DFT results

We ran r2SCAN on HSE06 geometries on the vacancy–Y complex (Va_O–Y_Hf) in ferroelectric orthorhombic HfO2 (charge 0, spin 1/2, on the O site with 3 Hf at a mean 2.10 Å, about C1 symmetry, nucleus: O with 4 Hf at 2.09 to 2.33 Å, 2.2 Å from the atom with the most spin) (remark: the electron may be partly the host's own) and found that its N↑ − N↓ in the atom's Voronoi cell is 0.074 electrons.
When a substitutional S impurity at the C site (S_C) in 4H-SiC [P63mc] (4H polytype, charge +1, spin 1/2, on the hexagonal site of C, about Cs symmetry, nucleus: Si with 4 C at 1.88 to 1.90 Å, 2.72 Å from the atom with the most spin) is calculated with HSE06, the N↑ − N↓ in the atom's Voronoi cell is 0.059 electrons, the spin-up minus spin-down p occupation in the atom's PAW sphere is 0.004 electrons and the atomic d spin population ρd (PAW sphere) is 0.013 electrons.
When the Si–Si complex (Si_Hf–Si_Hf) in zircon-type HfSiO4 (charge +3, spin 3/2, about C1 symmetry, nucleus: Si with 4 O at 1.60 to 1.67 Å, part of the defect, 4.03 Å from the atom with the most spin) is calculated with PBEsol on HSE06 geometries, the N↑ − N↓ in the atom's Voronoi cell is 0.000 electrons.
When Au on Si's site next to Bi on Si's site in diamond cubic Si [Fd-3m] (charge +1, spin 3/2, about C3v symmetry, nucleus: Si with 4 Si at 2.35 to 2.36 Å, 5.92 Å from the atom with the most spin, mean of 6 alike) is calculated with HSE06 (remark: the ground state is unsure), the N↑ − N↓ in the atom's Voronoi cell is 0.032 electrons, the Ns↑ − Ns↓ in the atom's PAW sphere is 0.002 electrons, the spin-up minus spin-down p occupation in the atom's PAW sphere is 0.013 electrons and the atomic d spin population ρd (PAW sphere) is 0.001 electrons.
We ran r2SCAN on HSE06 geometries on Ga on Hf's site next to W on Hf's site in HfZrO4 [Pc] (polar orthorhombic phase, Hf and Zr in alternate (001) planes, charge -2, spin 3/2, about C1 symmetry, nucleus: O with 1 Zr at 2.11 Å, 1 Hf at 2.12 Å and 1 W at 2.12 Å, 2.12 Å from the atom with the most spin) and found that its N↑ − N↓ in the atom's Voronoi cell is 0.092 electrons.